First-principles data

## Ti(0001) with 3.4×10¹⁴ Cl/cm² on its terrace, etch step *TiCl3 + *Cl → TiCl4(g) (the Ti is an adatom, and takes Cl from the terrace), 1.19 nm² cell
RPBE//r2SCAN+rVV10 results
remark: not checked against measurements; its electronic state is in doubt; r2SCAN+rVV10's magnetism here may be an artefact
energy of reaction with the products at infinite separation: 3.49 eV
energy of reaction forming the adsorbed product, lowest-energy structure found: 0.73 eV
desorption energy of the gas-phase product from its most stable adsorbed configuration found: 2.76 eV

## vitreous GeSe, one H2 molecule, at one cell's bottleneck, in a ring of 11 Ge and 5 Se atoms, centred 2.08 Å from the nearest atom of the undisturbed glass, closest contact H to Se 2.41 Å
transition-state theory on r2SCAN+rVV10 results
remark: not checked against measurements; a learned potential made the glass; uncertain by an order of magnitude or more; a real film may be far more permeable
log10 of that cell's dilute-gas permeability in mol/(m s Pa) at 25 °C: -26.6
log10 of that cell's dilute-gas permeability in mol/(m s Pa) at 200 °C: -21.5
log10 of that cell's dilute-gas permeability in mol/(m s Pa) at 400 °C: -18.8